Within rev-vdW-DF2, adsorbed SiH2I2 on Me-amd-precovered (1.9 nm⁻²) Ni/Si-terminated NiSi(111) (1.54 nm² cell, Me-amd: N,N'-dimethylacetamidinate) (remark: a pose with a barely broken bond is lower; an adsorbed state may be short-lived; it may split as it lands; the search may have missed a lower arrangement of the layer) is found to have a largest I-Si bond length inside the adsorbate of 2.50 Å and a r(Si–H) within the adsorbate of 1.48 Å.
dissociation of adsorbed H2 into 2 adsorbed H on Mo(321) precovered with 1.8 ethylbenzene per nm² (1.67 nm² cell, PhEt: ethylbenzene) was studied in r2SCAN+rVV10//rev-vdW-DF2 (remark: not checked against measurements; it may split as it lands), where its reaction energy at infinite separation of the adsorbed species equals -1.32 eV.